Calculated properties

Q: What does r²SCAN give for a Ga atom (bonded to 4 O at 1.79 to 1.84 Å) in amorphous 1:3:2 indium-gallium-zinc oxide (no defects, quench #5) (remark: such values missed their lab check; a learned potential made the glass)?
A: The quadrupole coupling C_Q of ⁷¹Ga is 11.3 MHz and the field-gradient asymmetry η is 0.43.

Q: What does HSE06 on r2SCAN geometries give for a Ga atom (bonded to 4 O; to 5 O without the defect; 3.23 Å from the defect) at an O vacancy holding two H (charge 0; as two H on metals; the missing O was bonded to 1 In, 1 Ga and 2 Zn; nearest metals Zn at 2.0 Å, Zn at 2.0 Å, Ga at 2.5 Å, In at 2.8 Å and Zn at 3.1 Å) in amorphous In-Ga-Zn oxide (In:Ga:Zn = 2:1:2) (remark: such values missed their lab check; a learned potential made the glass; includes a lasting rearrangement of the glass)?
A: The quadrupole coupling C_Q of ⁷¹Ga is 22.8 MHz.